1. (AsH3)(As4S4) [P1]: r²SCAN+rVV10 mass density 2.90 g cm⁻³, decomposition energy ΔE_d (compound minus competing phases) 92 meV per atom, atomization energy per atom 2.93 eV/atom
2. Cd3Be12PoTe14 [Imm2, No. 44]: r2SCAN net magnetic moment μ 0.00 μB per atom
3. BaSrPd4Si4 [P4/mmm], (001) surface: r2SCAN electron work function 1.19 eV
4. TaSbO5 [Cc], neutral O vacancy, O-rich: HSE06 defect formation enthalpy ΔH_f 2.60 eV